## unsupported (1̄11) nanosheet comprising 6 cationic layers of m-ZrO₂ (P21/c), bare, doped with 1 Ta for Zr and 1 N for O per 44 Å² cell, dopants in the middle layers
LDA on r²SCAN+rVV10 geometries results
remark: not checked against measurements
E_sol (monoclinic TaON consumed, monoclinic ZrO₂ released): 0.554 eV per Ta
abs. change in face-to-face E_vac offset (doped vs. undoped): 0.10 eV